First-principles data

| Crystal | System | Theory | Remark | Result |
|---|---|---|---|---|
| 4H-carborundum | point defect O_C, C(h) site, total magnetization 0 μ_B (q = +2) and 1 μ_B (q = +1) | r2SCAN | such barriers missed their lab check, and real ones can be far lower | classical activation energy for hole capture at charge +1, from the CC diagram 1.04 eV; Marcus hole-capture barrier, q = +1 0.66 eV |
| germanium | V_Ge-F_i complex, spin magnetic moments of 0 and 1 μB in charge states +1 and 0, respectively | r2SCAN | one charge would lose its carrier to a band; such barriers missed their lab check, and real ones can be far lower | classical activation energy for hole capture at charge 0, from the CC diagram 0.10 eV; Marcus hole-capture barrier, q = 0 0.10 eV |